First-principles data

Formula, Symmetry, System, Functional, Remark, Result
antipolar Pbca ZrO2 co-doped with 6.25% La and 6.25% Al on the cation sublattice and charge-compensated by 3.12% vacancies on the O sublattice, -, "relaxed lattice parameters and positions (zero stress), one Zr28La2Al2O62 SQS, no configurational averaging", DFT (LDA), not checked against measurements, calculated band gap (counting any defect levels) 3.54 eV
bixbyite In2O3, Ia-3, "Cr on In's site, on the In site with 6 O neighbours at a mean 2.19 Å, net spin 1 μB at charge +2 and 2 μB at charge +1", DD-r2SCAN, such values missed their lab check, "vertical PL energy, conduction band electron captured by the defect at q = +2 1.43 eV"
gas-phase reaction Ge(OEt)4 → Ge(OH)(OEt)3 + C2H4, -, -, CCSD(T)//PBE0-D3(BJ), not checked against measurements, "reaction enthalpy change, ΔH_rxn (298 K) 52.8 kJ mol⁻¹"
"InGaZnO4 (amorphous, low density, 5.53 g/cm³)", -, "O atom (bonded to 2 In, 1 Ga and 1 Zn; to 1 Ga and 2 Zn without the defect; 2.58 Å from the defect) at interstitial H (charge -1; as H on metal; nearest metals Ga at 1.7 Å, Zn at 1.8 Å, Zn at 2.1 Å, Zn at 3.3 Å and Ga at 3.7 Å)", LAK on r2SCAN geometries, such values missed their lab check; a learned potential made the glass; usually not the lowest form at this charge; includes a lasting rearrangement of the glass, C_Q(¹⁷O) 3.96 MHz